| Crystal | Symmetry | Method | Result |
|---|---|---|---|
| cubic SrPd3S4 | Pm-3n, cubic | r2SCAN | mean Bader basin volume V_Bader of Sr 16.0 Å³; mean Bader basin volume V_Bader of Pd 18.6 Å³; mean Bader basin volume V_Bader of S 20.4 Å³ |
| tetragonal CrHfNbO6 | P42nm, tetragonal | r2SCAN+U | mean Bader basin volume V_Bader of Cr 7.8 Å³; mean Bader basin volume V_Bader of Hf 9.9 Å³; mean Bader basin volume V_Bader of Nb 8.9 Å³; mean Bader basin volume V_Bader of O 12.7 Å³ |
| monoclinic Ca2Au3Si | Cm, monoclinic | r2SCAN | mean Bader basin volume V_Bader of Ca 13.5 Å³; mean Bader basin volume V_Bader of Au 27.5 Å³; mean Bader basin volume V_Bader of Si 17.8 Å³ |
| monoclinic NiVSe4 | Cm, monoclinic | r2SCAN+rVV10 | mean Bader basin volume V_Bader of Ni 10.3 Å³; mean Bader basin volume V_Bader of V 9.7 Å³; mean Bader basin volume V_Bader of Se 24.6 Å³ |
| monoclinic Hf3Zr2Pt2 | C2/m, monoclinic | r2SCAN | mean Bader basin volume V_Bader of Hf 18.5 Å³; mean Bader basin volume V_Bader of Zr 18.1 Å³; mean Bader basin volume V_Bader of Pt 27.6 Å³ |
| monoclinic K4(O2)3 | Cc, monoclinic | r2SCAN | mean Bader basin volume V_Bader of K 19.0 Å³; mean Bader basin volume V_Bader of O 15.3 Å³ |
| orthorhombic CaCu2 | Imma, orthorhombic | r2SCAN | mean Bader basin volume V_Bader of Ca 13.9 Å³; mean Bader basin volume V_Bader of Cu 20.4 Å³ |
| K2Sn2S3 | I213 | r2SCAN+rVV10 | mean Bader basin volume V_Bader of K 21.5 Å³; mean Bader basin volume V_Bader of Sn 34.9 Å³; mean Bader basin volume V_Bader of S 35.4 Å³ |
| rhombohedral Ba4YMn3O12 | R-3m, rhombohedral | r2SCAN+U | mean Bader basin volume V_Bader of Ba 22.6 Å³; mean Bader basin volume V_Bader of Y 11.6 Å³; mean Bader basin volume V_Bader of Mn 6.5 Å³; mean Bader basin volume V_Bader of O 13.0 Å³ |
| tetragonal Ca2Rh4AuSb3 | P-4m2, tetragonal | r2SCAN | mean Bader basin volume V_Bader of Ca 14.1 Å³; mean Bader basin volume V_Bader of Rh 21.6 Å³; mean Bader basin volume V_Bader of Au 22.1 Å³; mean Bader basin volume V_Bader of Sb 23.2 Å³ |
| monoclinic Ba2MgIn2Bi4 | C2/m, monoclinic | r2SCAN+rVV10 | mean Bader basin volume V_Bader of Ba 29.5 Å³; mean Bader basin volume V_Bader of Mg 9.6 Å³; mean Bader basin volume V_Bader of In 26.2 Å³; mean Bader basin volume V_Bader of Bi 44.8 Å³ |
| tetragonal Ni5AuZn4 | P4/mmm, tetragonal | r2SCAN | mean Bader basin volume V_Bader of Ni 11.7 Å³; mean Bader basin volume V_Bader of Au 17.4 Å³; mean Bader basin volume V_Bader of Zn 11.1 Å³ |
| orthorhombic Ca2Rh3Sn5 | Cmc21, orthorhombic | r2SCAN | mean Bader basin volume V_Bader of Ca 13.5 Å³; mean Bader basin volume V_Bader of Rh 23.1 Å³; mean Bader basin volume V_Bader of Sn 23.2 Å³ |
| Y2PdTe3 | Pnma | r2SCAN+rVV10 | mean Bader basin volume V_Bader of Y 16.4 Å³; mean Bader basin volume V_Bader of Pd 22.8 Å³; mean Bader basin volume V_Bader of Te 34.5 Å³ |
| monoclinic Sr12P5N2 | C2/m, monoclinic | r2SCAN+rVV10 | mean Bader basin volume V_Bader of Sr 24.6 Å³; mean Bader basin volume V_Bader of P 48.8 Å³; mean Bader basin volume V_Bader of N 23.1 Å³ |
| GaSiAsSe | P3m1 | r2SCAN+rVV10 | mean Bader basin volume V_Bader of Ga 16.0 Å³; mean Bader basin volume V_Bader of Si 16.9 Å³; mean Bader basin volume V_Bader of As 30.9 Å³; mean Bader basin volume V_Bader of Se 31.3 Å³ |